{"formula": "Sr3Si2Sb4", "sg": "C2/c", "xc": "LAK", "volume [Å³ per atom]": 34}